Computed values

a vacant O site near the interface of orthorhombic-phase HfO2(100) on amorphous SiO2 (site 0.7 Å deep in the orthorhombic HfO2 layer from interface 1, bound to 2 Hf atoms) was studied in HISS (remark: one site in one model; the same calculation in HSE06 missed its lab check), where its (+1/0) charge transition level above the VBM of orthorhombic HfO2 equals 5.60 eV.